{"formula": "α-cristobalite SiO2(101) with 4.9 Si-CH3 per nm²", "case": "O atom (in O3; bonded to 2 O) of reacted O3 (turned into CH3O3 (with CH3 from the slab, on Si)), coverage 0.61 per nm²", "xc": "HSE06 ΔSCF on r2SCAN+rVV10 geometries", "remark": "its lab check passed, but had no case like this; other products may be lower; less sure, as electrons probably drifted into a level that the hole pulls down", "core-level O 1s binding energy (from the vacuum level of the adsorbate-free surface, calibrated to one measured line) [eV]": 540.16, "core-level O 1s binding-energy shift (relative to the substrate's own line) [eV]": 3.41}